| formula | symmetry | theory | result |
|---|---|---|---|
| Mg-Zr-Zn compound MgZrZn | P4mm, no. 99 | DFT (r2SCAN) | mean Bader atomic volume of magnesium 12.7 Å3; mean Bader atomic volume of zirconium 22.0 Å3; mean Bader atomic volume of zinc 23.7 Å3 |
| silver gallium tin sulfide (Ag2GaSnS4) | I-4, no. 82 | DFT (r2SCAN) | mean Bader atomic volume of silver 22.7 Å3; mean Bader atomic volume of gallium 12.9 Å3; mean Bader atomic volume of tin 23.5 Å3; mean Bader atomic volume of sulfur 27.5 Å3 |
| In3S3Se | I-43m, no. 217 | DFT (r2SCAN) | mean Bader atomic volume of indium 16.7 Å3; mean Bader atomic volume of selenium 33.7 Å3; mean Bader atomic volume of sulfur 26.3 Å3 |
| Ni-Rh-Zn compound Ni6RhZn | P4/mmm, no. 123 | DFT (r2SCAN) | mean Bader atomic volume of nickel 10.9 Å3; mean Bader atomic volume of rhodium 14.3 Å3; mean Bader atomic volume of zinc 10.6 Å3 |
| Zr5Co4Zn | P4/mmm | DFT (r2SCAN) | mean Bader atomic volume of zirconium 14.9 Å3; mean Bader atomic volume of cobalt 18.8 Å3; mean Bader atomic volume of zinc 19.5 Å3 |
| barium mercury gallium chloride (BaHgGa2Cl8) | R-3, no. 148 | r2SCAN+rVV10 | mean Bader atomic volume of barium 28.5 Å3; mean Bader atomic volume of mercury 39.8 Å3; mean Bader atomic volume of gallium 11.0 Å3; mean Bader atomic volume of chlorine 32.8 Å3 |
| NbVMn2 | P4/mmm | DFT (r2SCAN) | mean Bader atomic volume of niobium 15.8 Å3; mean Bader atomic volume of vanadium 12.1 Å3; mean Bader atomic volume of manganese 14.9 Å3 |
| LaScSe3 | Pnma | r2SCAN+rVV10 | mean Bader atomic volume of lanthanum 21.5 Å3; mean Bader atomic volume of scandium 10.6 Å3; mean Bader atomic volume of selenium 29.9 Å3 |
| BaAgAl2Sn | I4mm | DFT (r2SCAN) | mean Bader atomic volume of barium 27.0 Å3; mean Bader atomic volume of silver 29.9 Å3; mean Bader atomic volume of aluminum 16.1 Å3; mean Bader atomic volume of tin 35.9 Å3 |
| ClH3O5 | P2_1/c, no. 14 | r2SCAN+rVV10 | mean Bader atomic volume of hydrogen 1.3 Å3; mean Bader atomic volume of chlorine 5.2 Å3; mean Bader atomic volume of oxygen 15.7 Å3 |
| Ca-Pt-Al compound CaPt6Al12 | R-3m, no. 166 | DFT (r2SCAN) | mean Bader atomic volume of calcium 15.8 Å3; mean Bader atomic volume of platinum 34.3 Å3; mean Bader atomic volume of aluminum 8.4 Å3 |
| vanadium rhenium oxide (VRe2O9) | Cmc2_1, no. 36 | r2SCAN+U+rVV10 | mean Bader atomic volume of vanadium 7.4 Å3; mean Bader atomic volume of rhenium 11.3 Å3; mean Bader atomic volume of oxygen 16.1 Å3 |
| uranium cobalt germanide (UCo2Ge2) | C2/m, no. 12 | DFT (r2SCAN) | mean Bader atomic volume of uranium 20.1 Å3; mean Bader atomic volume of cobalt 13.3 Å3; mean Bader atomic volume of germanium 15.9 Å3 |
| PbNb5Se8 | C2/m | DFT (r2SCAN) | mean Bader atomic volume of lead 26.4 Å3; mean Bader atomic volume of niobium 14.5 Å3; mean Bader atomic volume of selenium 24.7 Å3 |
| lutetium indium oxide (LuInO3) | Pnma, no. 62 | DFT (r2SCAN) | mean Bader atomic volume of lutetium 12.2 Å3; mean Bader atomic volume of indium 11.2 Å3; mean Bader atomic volume of oxygen 13.2 Å3 |
| vanadium nickel silicide (VNi12Si3) | P4/mmm, no. 123 | DFT (r2SCAN) | mean Bader atomic volume of vanadium 8.9 Å3; mean Bader atomic volume of nickel 10.6 Å3; mean Bader atomic volume of silicon 10.9 Å3 |